Calculated properties

Compound & Space group & System & Method & Remark & Result & measured \\
\hline
W2InCuO8 & P2, monoclinic & uniaxial strain ε = +2% along [001] & r2SCAN meta-GGA & doubtful & hole eff. mass (directional harmonic avg.) 2.689 m_0 & - \\
hexagonal La2O3 & P-3m1, trigonal & - & revPBE & - & static dielectric constant κ 35 & static permittivity 30 (hexagonal) \\
Rb3TaNb2O9 & Cm & on the lattice of K3TaNb2O9 & DFT (PBEsol) & - & me* 0.48 m_0 & - \\
In2Si3O9 & P63/mcm & - & DFT-LDA & doubtful & hole eff. mass (directional harmonic avg.) 1.986 m_0 & - \\
TiZrHf2O8 & I-4, tetragonal & - & r2SCAN+D3(BJ) & - & hole eff. mass (directional harmonic avg.) 1.670 m_0 & - \\
AlBa3PO7 & P63mc, hexagonal & - & DFT (PBE) & - & atomic volume 18 A^3/atom & - \\
Co2W & P-3m1, trigonal & - & r2SCAN meta-GGA & doubtful & net magnetization 1.0 μ_B/atom & - \\
WReS3Te & P3m1 & - & vdW-DF-cx & - & DOS within ~0.2 eV of EF 0.356 states/eV per atom & - \\
W2S3Se & P-3m1, trigonal & +2.4% biaxial strain in (0001), no Poisson relaxation & PBE+D3(BJ) & - & lowest ω_opt(Γ) (< 0 if imaginary) 17.02 1/cm & - \\
In2CuTe4 & I-4, tetragonal & (100) in-plane biaxial strain of +1% & DFT (PBEsol) & - & c-axis length 12.14 Å; calculated density 6.154 g/cm³; ⟨dNN⟩ 2.619 Å; minimum distance from In to its nearest neighbors 2.798 Å; d_max from In to its first coordination shell 2.813 Å; lattice strain Δd/d0 of the (100) planes -1.212 % & - \\
AlGaPAs & Pmm2, orthorhombic & (001) in-plane biaxial strain of -0.5% & MS2 & - & theoretical band-gap energy 1.6 eV & - \\
Ge2SeTe & - & two-dimensional crystal, +1% in-plane uniaxial strain perpendicular to the shortest lattice vector & GLLB-SC & - & hole eff. mass (directional harmonic avg.) 0.186 m_0 & - \\
Ir2NbHfO8 & C2/m, monoclinic & - & LDA (VWN) & - & theoretical band-gap energy 0.0 eV & - \\
AlN & - & - & r2SCAN meta-GGA & - & static dielectric constant κ 8 & static permittivity 8.5 (wurtzite, approximate) \\
NbYO4 & P21, monoclinic & - & r2SCAN meta-GGA & - & hole eff. mass (directional harmonic avg.) 1.768 m_0 & - \\
Zn3Gd2Be3Sb3 & P-62m, hexagonal & - & PBE+U & - & net magnetization 0.0 μ_B/atom & - \\
Al2Ru4NbTi & R-3m, rhombohedral & - & r2SCAN meta-GGA & - & unit-cell edge length a 4.316 Å; c-axis length 21.14 Å; calculated density 8.749 g/cm³; ⟨dNN⟩ 2.623 Å; minimum distance from Nb to its nearest neighbors 2.645 Å; d_max from Nb to its first coordination shell 2.645 Å & - \\
MnTiSr2O6 & P4/mmm, tetragonal & under uniaxial strain of +2% in the [100] direction, other dimensions fixed & PET-OMat-S (machine-learned potential) & not the ground state & energy relative to the unstrained structure 3.697 meV atom⁻¹; uniaxial stress σ (positive in tension) 4.776 GPa & - \\
rutile TiO2 & P42/mnm, tetragonal & - & GW (G0W0 from PBE) & - & theoretical band-gap energy 3.1 eV & band gap 3.0 eV (rutile) \\
GeCSi6 & Pm, monoclinic & -4.5% biaxial strain in (001), no Poisson relaxation & DFT (PBE) & - & DOS within ~0.2 eV of EF 0.153 states/eV per atom; ⟨σ∥⟩ (tension positive) -12.30 GPa & - \\
TiSnPb2O6 & P4mm, tetragonal & - & rev-vdW-DF2 & - & hole eff. mass (directional harmonic avg.) 0.634 m_0 & - \\
Na3ErV2O8 & P21/c & - & PBE+U & - & unit-cell edge length a 5.580 Å; b-axis lattice constant 9.830 Å; c-axis length 8.916 Å; angle β between the conventional lattice vectors a and c 125.4 deg & - \\
TaNbAl6 & P4/mmm & - & PBEsol+SOC & - & DOS within ~0.2 eV of EF 0.131 states/eV per atom & - \\
InTaP2O & C2/m & at 12 GPa & DFT (PBEsol) & - & unit-cell edge length a 7.580 Å; b-axis lattice constant 9.474 Å; c-axis length 6.067 Å; calculated density 7.298 g/cm³; ⟨dNN⟩ 2.251 Å; P-site bond distance averaged over the first neighbor shell 2.496 Å & - \\